Computed values

At the DFT (PBEsol) level, Ag1 As1 Cd1 S4 [I-4] shows a Debye characteristic temperature from elastic data of 194.3 K. According to PET-OMat-S (machine-learned potential), Co1 Ir2 Nb1 [Amm2] has a Debye characteristic temperature from elastic data of 410.9 K.